DFT results

* SC16 GaAs in Pa-3, +1% uniaxial strain along [001]: PBEsol strain energy per atom 0.622 meV per atom, σ (uniaxial, tension positive) 1.020 GPa
* roquesite (copper indium disulfide): PBEsol (remark: doubtful: differences from other cells or methods may come from unequal k-meshes, smearings or other settings) Tr(κ_L)/3 at 300 K 11.51 W/(m K), κ_ph(300 K) perpendicular to the c axis 11.19 W/(m K), lattice contribution to the c-axis thermal conductivity at 300 K 12.15 W/(m K), Tr(κ_L)/3 at 300 K with zero isotopic mass variance 11.57 W/(m K) [experiment: thermal conductivity = 0.037 W/(cm K) (chalcopyrite)]
* AgAl₇ in P2/m, #10: HSE06 calculated band gap 0.00 eV
* Cr3Si-type Ti₃Pt, -1% (111) biaxial strain: HSE06 density of states within about 0.2 eV of the Fermi energy 0.861 states/eV per atom, strain energy per atom 2.265 meV per atom, direction-averaged in-plane stress σ_ip (positive for tension) -2.299 GPa
* CaScPt2Zn in I-4m2: BEEF-vdW enthalpy of formation -0.89 eV per atom
* ZnAl2O4 spinel in Fd-3m, -2% biaxial strain in the (110) plane: PET-MAD-S 1.6 (machine-learned potential) strain energy per atom 9.709 meV per atom, direction-averaged in-plane stress σ_ip (positive for tension) -8.417 GPa
* SrCaSSe in R3m, #160: PBEsol enthalpy of formation -2.13 eV per atom
* palmierite-type Ba₃Nb₂O₈: vdW-DF2 enthalpy of formation -3.35 eV per atom
* Mg₃ZnO₄ in P4̄3m, #215: PBEsol bulk modulus B 127 GPa
* scheelite-type scandium orthovanadate in I4₁/a, #88, -0.75% (001) biaxial strain: PET-OMat-S (machine-learned potential) strain energy per atom 1.193 meV per atom, direction-averaged in-plane stress σ_ip (positive for tension) -2.368 GPa
* davemaoite (monocalcium silicate) in Pm3̄m, #221: LDA static dielectric constant ε_0 20.5 [experiment: CaSiO3 (wollastonite, P-1): static permittivity = 6.17 (293 K)]
* LaRuRh in Imma, #74: r²SCAN (remark: without LO-TO splitting) highest-frequency Γ mode without LO–TO splitting 251 cm-1